DFT results

| Crystal | Space group | Theory | Colour CIELAB (L*) | Colour CIELAB (a*) | Colour CIELAB (b*) | Colour CIELAB (C*) |
|---|---|---|---|---|---|---|
| FeRuRhGa | F4̄3m | r²SCAN | 80 | 1 | -5 | 5 |
| Ba₂Au₃Zn₄Ga | P4̄m2 | r²SCAN | 85 | 0.00 | 1 | 1 |
| Zr₅Sn | P6̄2m | r²SCAN | 81 | 2 | 3 | 3 |
| NbAlB | Cmcm | r²SCAN | 73 | -2 | -5 | 5 |